Computed values

Within GGA-PBEsol, Co₅Te₈ in #12 is found to have a mean distance from the Co site to its first shell of neighbours of 2.693 Å.